Calculated properties

At the r2SCAN level, Mo on the Ta site (MoTa) in GeTaW (#157) (1 in every 9 substituted) shows a D(E) averaged from about 0.4 eV below to about 0.4 eV above E_F of 0.350 states/eV per atom.